Simulation summary

At the r2SCAN+rVV10 level, an inhibitor layer of phenol (bound by phenol → C6H5O* + ½ H2) on clean TiN(100) (cell footprint 1.78 nm²) (remark: this method missed its lab check on layers' densities and losses; its electronic state is in doubt) shows a reaction energy per added molecule (from 0 to 0.6 per nm²) of -1.96 eV.
According to r2SCAN+rVV10, an inhibitor layer of (dimethylamino)dimethyl(3,3,3-trifluoropropyl)silane (bound by SiMe2(C2H4CF3)(NMe2) + H* → SiC5H10F3* + C2H7N) on amorphous HfO2 with 6.7 OH per nm² (1.19 nm² cell, 0.8 molecules per nm²) (remark: one patch of a glass that a learned potential made) has a highest occupied level of the slab (relative to vacuum) of -5.60 eV and a lowest unoccupied level of the slab (relative to vacuum) of -1.31 eV.
At the optB88-vdW//r2SCAN+rVV10 level, the reaction [C4H9S]* + Hf(MeCp)2Me2 → Me* + [C4H9S]Hf(MeCp)2Me (Hf(MeCp)2Me2 = dimethylbis(methylcyclopentadienyl)hafnium) at a full inhibitor layer of butanethiol (bound by BuSH → C4H9S* + ½ H2; 6.1 per nm²) on clean copper (111) surface (cell footprint 1.48 nm²) (remark: not checked against measurements; a structure isn't fully relaxed; a surface atom is drawn up, over an unknown barrier; an inhibitor lifts off the surface, over an unknown barrier; from a constrained structure, not a true saddle; its electronic state is in doubt) shows a transition-state energy (relative to the separated reactants) of 2.71 eV and an activation barrier (from the adsorbed state) of 3.39 eV.
At the transition-state theory on rev-vdW-DF2//r2SCAN+rVV10 level, Si(NCO)4 adsorbed on SiOCH model surface of methylated a-SiO₂ (2.8 Si-CH₃/nm², 1.4 OH/nm²) (1.45 nm² periodic slab, gas held at 10 Pa) (remark: not checked against measurements; one patch of a glass that a learned potential made; the slab may have a lower form) shows a log10 of the equilibrium fractional coverage by the intact molecule, ignoring reactions (250 °C) of -9.5.
At the transition-state theory on rev-vdW-DF2//r2SCAN+rVV10 level, the reaction [C3H3N2]* + Ru(tmm)(CO)3 → [C3H3N2]Ru(tmm)(CO)2* + CO (Ru(tmm)(CO)3 = tricarbonyl(trimethylenemethane)ruthenium) at a full inhibitor layer of imidazole (bound by imidazole → C3H3N2* + ½ H2; 4.4 per nm²), less one molecule per cell, on clean ruthenium (0001) surface (1.57 nm² periodic slab, gas held at 10 Pa) (remark: not checked against measurements; from a constrained structure, not a true saddle; other bonds change too; the top may be a constrained point on the way into the layer; with estimated vibrations) shows a log10 of the rate constant of the reaction from the adsorbed state in s⁻¹ (250 °C) of -3.6.
At the transition-state theory on rev-vdW-DF2//r2SCAN+rVV10 level, the reaction [C2H5O]* + HfI4 → I* + [C2H5O]HfI3 at a full inhibitor layer of ethanol (bound by EtOH → C2H5O* + ½ H2; 6.7 per nm²), less one molecule per cell, on bare W(110) (1.48 nm² cell, gas at 10 Pa) (remark: not checked against measurements; from a constrained structure, not a true saddle; the reference layer relaxed to a lower form; the separated products may be too high; the top may be a constrained point on the way into the layer; with estimated vibrations) shows a log10 of the net rate per site in s⁻¹, ignoring competing reactions (250 °C) of -16.9 and a log10 of the net rate per site in s⁻¹, ignoring competing reactions (350 °C) of -14.5.
At the transition-state theory on r2SCAN+rVV10 level, the reaction N-[C6H12BO2]* + Hf(NMe2)4 → N-Hf(NMe2)3* + [C6H12BO2]NMe2 (Hf(NMe2)4 = tetrakis(dimethylamido)hafnium) at a full inhibitor layer of pinacolborane (bound by HBpin + H* → BC6H12O2* + H2; 1.7 per nm²) on amorphous Si3N4 with 4.3 NH2 and 4.3 NH per nm² (1.16 nm² cell, gas at 10 Pa) (remark: not checked against measurements; its edge-sharing tetrahedra may be unusually reactive; one patch of a glass that a learned potential made; the slab has a lower form; with estimated vibrations) shows a log10 of the net rate per site in s⁻¹, ignoring competing reactions (150 °C) of -23.7, a log10 of the net rate per site in s⁻¹, ignoring competing reactions (250 °C) of -20.8 and a log10 of the net rate per site in s⁻¹, ignoring competing reactions (350 °C) of -18.7.